mBEEF predicts that Fe2SnGe (iron tin germanide) (Fm-3m) has a N(E) within ~0.2 eV of EF of 0.199 states/eV per atom and an average Fermi velocity of 5.561 10⁵ m/s.

vdW-DF2 gives AgSbO2 (C2/c) a volume of 19.6 A^3/atom.

MACE-MPA-0 (machine-learned potential) predicts that Ga4NP2As (Cm) has a ΔEf of -0.30 eV/atom.

DFT (LDA) gives HfPd2Al intermetallic (P63/mmc) (remark: doubtful: it includes the strain energy of another functional's geometry) a ΔEf of -0.87 eV/atom.

PET-MAD-S 1.6 (machine-learned potential) gives Ag2AlIn intermetallic (R3m) a C44 of 13.51 GPa, an isotropic Poisson ratio (VRH) of 0.361, a polycrystalline longitudinal sound velocity of 3.546 km s⁻¹, a transverse elastic wave velocity in the polycrystal of 1.653 km s⁻¹ and a Debye characteristic temperature from elastic data of 204.6 K.

DFT-PBEsol predicts that Ru3Sn2Si (ruthenium tin silicide) (Cmmm) (remark: without LO-TO splitting) has a highest Γ-point phonon frequency of 341 1/cm.

PET-OMat-S+D3(BJ) (machine-learned potential) predicts that MgVO3 (magnesium vanadium oxide) (Cmcm) (uniaxial strain ε = -2% along [001]) has a strain-induced change in total energy of 3.547 meV/atom and a uniaxial stress (+ tensile, − compressive) of -3.996 GPa.

DFT-r2SCAN gives Sc3In2Al2N7 (scandium indium aluminum nitride) (R-3m) a hole effective mass (harmonic mean over directions) of 0.587 m₀.